Formula & System & Theory & Remark & Zn solute charge from Bader analysis [e] \\
\hline
Zn at the Cu(111)/α-quartz SiO$_{2}$(0001) coincidence interface with O-terminated SiO$_{2}$ & most stable site, one solute atom per 0.66 nm², matched at 4:1 surface cells, rotated by 0°, SiO2 strained by 2.8% and 2.8% & r²SCAN & an idealized interface, with no sites tried inside the SiO2 & 1.02 \\